## Si substituting for Al at the Σ5 (310)[001] symmetric tilt grain boundary in IrAl with the CsCl structure, 0.85 nm² per solute atom
RPBE results
remark: not checked against measurements
segregation energy from a substitutional site in bulk IrAl (negative if bound) (most stable site): -0.72 eV